Calculated properties

| formula | symmetry | method | average volume per atom [Å^3/atom] |
|---|---|---|---|
| BaUI6 | Cc | r²SCAN+rVV10 | 46.9 |
| Rh4Sn3Si | Pm | DFT-r2SCAN | 17.6 |
| CuAuZn4 | C2/m | DFT-r2SCAN | 14.0 |
| TmCu4Ag | F-43m | DFT-r2SCAN | 14.5 |
| Ti2RuZn | P4/mmm | DFT-r2SCAN | 14.8 |
| CaCoPdGe2 | I-4m2 | DFT-r2SCAN | 17.7 |
| Ba2YCr3O8 | P4/mmm | r²SCAN+U | 12.6 |
| C13H13CuN3O3 | P2_1 | r²SCAN+rVV10 | 9.8 |